{"formula": "amorphous SiO₂ with a surface OH density of 4.1 nm⁻²", "case": "loss peak (mostly the O-H stretch of hydrogen-bonded OH bonded to Si) in the infrared difference spectrum (after less before, reacting groups only, field normal to the surface, 20 cm-1 line width) of the step O-H* + O-Si(nPr)Cl2* → (O)2Si(nPr)Cl* + HCl (earlier: Si(nPr)Cl3 binds at O-H and loses Cl as HCl), cell area 1.5 nm²", "xc": "r2SCAN+rVV10", "remark": "such values missed their lab check in r2SCAN+rVV10; one small patch, and a learned potential made the glass; the product may have lower forms", "ω_harm [1/cm]": 3729}
{"formula": "amorphous In-Ga-Zn oxide (In:Ga:Zn = 5:1:3)", "case": "In atom (neighbours O at 2.03, 2.09, 2.12 and 2.39 Å; H at 1.80 Å; nearest metal Zn at 3.25 Å; 1.8 Å from the defect) at an O vacancy holding two H (charge 0; as two H on metals; the missing O was bonded to 2 In, 1 Ga and 1 Zn; nearest metals Zn at 2.1 Å, Ga at 2.1 Å, In at 2.2 Å, In at 2.3 Å and In at 3.4 Å)", "xc": "LAK ΔSCF on r2SCAN geometries", "remark": "not checked against measurements; a learned potential made the glass", "In 3d core-level shift (CLS) from the mean In binding energy in the pristine film [eV]": -0.43}
{"formula": "CH₃ adsorbed on the C-precovered (8.9 nm⁻²), Al/Rh-terminated RhAl(110) surface", "case": "surface cell area 1.01 nm²", "xc": "rev-vdW-DF2", "remark": "the surface itself rearranges; the layer rearranges into a lower form than its reference; the layer has a lower arrangement that the search missed; may include a further rebuilding of the surface; the layer is metastable", "net Bader charge of the adsorbate [e]": -0.69, "change in work function due to adsorption [eV]": 0.11, "ω_max of the adsorbate (harmonic) [1/cm]": 3017}
{"formula": "polar orthorhombic Hf₀.₅Zr₀.₅O₂ (space group 29) with cation-site Tb at 18.8% and compensating O vacancies on 4.69% of the O sublattice", "case": "0 GPa, Hf₁₃Zr₁₃Tb₆O₆₁ quasirandom supercell, single configuration", "xc": "r2SCAN+rVV10", "remark": "the polar phase is strongly distorted; a more distorted form of the stress-free polar phase is lower", "effective coordination number of Tb": 6.7, "mean bond length at Tb sites [angstrom]": 2.303, "effective coordination number of Hf": 6.5, "mean bond length at Hf sites [angstrom]": 2.124, "effective coordination number of Zr": 6.3, "mean bond length at Zr sites [angstrom]": 2.136}
{"formula": "Si₀.₅Ge₀.₅(100)-(2×1), with one Cl on each dimer atom", "case": "etch step (*Ge)(*GeCl)(*Si)SiCl + H(g) → Si-H-Ge, with the radical bridging the two atoms whose bond has parted (H• breaking the Si-Ge back bond, from the Si side), 1.22 nm² surface cell", "xc": "RPBE//r2SCAN+rVV10", "remark": "not checked against measurements; a structure isn't fully relaxed; its electronic state is in doubt; one random arrangement of the alloy", "energy of the product relative to the separated reactants [eV]": -0.56}
{"formula": "amorphous In-Ga-Zn-O (In:Ga:Zn = 2:1:1)", "case": "In atom (bonded to 5 O; 3.77 Å from the defect) at an O vacancy holding one H (charge +1; as H on metal; the missing O was bonded to 1 In, 2 Ga and 1 Zn; nearest metals Ga at 1.8 Å, Zn at 1.8 Å, In at 2.2 Å, Ga at 2.9 Å and In at 3.7 Å)", "xc": "LAK on r2SCAN geometries", "remark": "such values missed their lab check, which had only other elements; a learned potential made the glass", "¹¹⁵In C_Q [MHz]": 222}
{"formula": "C-doped InSb (F-43m, 2.3×10²⁰ cm⁻³, 1.56% of Sb sites substituted)", "case": "periodic impurities in the neutral charge state, lattice vectors from r2SCAN+rVV10 before doping", "xc": "r²SCAN", "remark": "not checked against measurements", "difference in Fermi level depth in the valence band (with SOC minus without, undoped host, rigid bands, equal hole count) [eV]": 0.124}
{"formula": "bare, unpassivated (0001) surface of the α polymorph of Al₂O₃", "case": "F atom (bonded to C, and to Al of the surface) of intact adsorbed CH2F2, areal coverage of 0.73 per square nanometer", "xc": "PBEsol ΔSCF on r2SCAN+rVV10 geometries", "remark": "its lab check passed, but had no case like this", "BE(F 1s) relative to E_vac of the surface prior to adsorption (single-line experimental calibration) [eV]": 693.86}
{"formula": "Pd6 adsorbed on single-layer 1T-PtSe₂", "case": "most stable structure located, not reacted with the substrate", "xc": "HSE06+D3(BJ)//r2SCAN+rVV10", "remark": "the same calculation in r2SCAN+rVV10 missed its lab check; rests on an intact structure that is metastable against reacting with the surface", "energy gain per atom on clustering of isolated adatoms (positive if clustering is favourable) [eV]": 0.32, "E_b = (E_slab + n E_atom − E_cluster/slab)/n [eV]": 2.64, "E_4 + E_2 − E_N (adsorbed clusters, N the total number of atoms) [eV]": 0.76}
{"formula": "CuAu-I ordered InGaAs2", "sg": "P-4m2", "case": "Rh on Ga's site, net spin 1 μB at charge +1 and 2 μB at charge 0", "xc": "DD-r2SCAN", "remark": "the spin is unsure; such barriers missed their lab check, and real ones can be far lower", "classical electron trapping barrier from configuration-coordinate potential energy curves, defect charge +1 before capture [eV]": 0.11, "non-radiative electron-capture barrier by Marcus theory, starting from charge state +1 [eV]": 0.13, "Marcus barrier for valence-band hole capture by the 0 charge state [eV]": 0.05}
{"formula": "one Si atom on free-standing monovacancy (V_C) graphene", "xc": "HSE06-D3(BJ) on r2SCAN+rVV10 geometries", "remark": "r2SCAN+rVV10 missed the one such barrier measured; partly strain, at r2SCAN+rVV10's lattice constant", "penetration TS energy referenced to an adatom on the defect-free sheet [eV]": -7.85}
{"formula": "the aqueous cleavage of the Ga-O bond of [Ga(OH)3-OSi(OH)3]⁻ (a cluster model of a silicate of Ga) by OH⁻", "case": "3 further explicit waters, etchant at 1 mol/L, hydrolysis", "xc": "ωB97M-V/C-PCM//B3LYP-D4", "remark": "this method missed its lab check; continuum solvation is poor at so high a charge; includes the metal's uptake of water; the metal may hold too few waters; forms with a further bridge, which can be much lower, were left out", "free energy barrier to Ga–O bond breaking measured from the isolated reactants at 25 °C [kJ/mol]": 26.2}
{"formula": "Cu₂O(111) slab with 0.8 HBr per nm² adsorbed on its originally bare surface", "case": "1.24 nm² surface cell", "xc": "HSE06//r2SCAN+rVV10", "remark": "a rebuilt layer, which a real surface needn't reach", "highest occupied energy level in the top half of the slab with respect to vacuum [eV]": -5.58, "local LUMO energy in the slab's upper half (vacuum level as zero) [eV]": -4.98}
{"formula": "the reaction AlH(CH3)2* → Al(CH3)2* + H* on Al-terminated RuAl(100) precovered with 11.2 CO per nm²", "case": "1.07 nm² cell", "xc": "harmonic transition-state theory on rev-vdW-DF2", "remark": "this method missed its lab check on clean surfaces' barriers; the layer rearranges into a higher form than its reference, and a lower one may exist; an adsorbed state may be short-lived; the surface itself rearranges", "log10 of the reverse rate constant in s⁻¹ at 300 °C, per site at unit coverages": 5.0}
{"formula": "MoC", "sg": "P-6m2, no. 187", "case": "one extra Ag atom, occupying a C site after displacing its C atom", "xc": "r²SCAN", "partial charge on silver from Bader analysis [e]": -0.28, "atomic magnetic moment of silver [μB]": 0, "relaxation volume ΔV_rel [Å³]": 20.1, "d_min(Ag-C) [angstrom]": 2.05, "d_min(Ag-Mo) [angstrom]": 2.34}
{"formula": "Si₂Cl₆* → SiCl₂SiCl₃* + Cl* on Ni/Si-terminated NiSi(111) with 1.3 iPr-amd per nm²", "case": "1.54 nm² cell, iPr-amd: N,N'-diisopropylacetamidinate", "xc": "harmonic transition-state theory on r2SCAN+rVV10//rev-vdW-DF2", "remark": "the same calculation in rev-vdW-DF2 missed its lab check on clean surfaces' barriers; may be too fast, as any rise to the separated fragments isn't counted", "log10 of the rate constant of the forward reaction in s⁻¹ at 200 °C": 7.3, "log10 of the rate constant of the forward reaction in s⁻¹ at 300 °C": 8.4, "log10 of the rate constant of the forward reaction in s⁻¹ at 400 °C": 9.1, "log10 of the reactive sticking coefficient at 300 °C, neglecting site blocking by the layer": -3.3}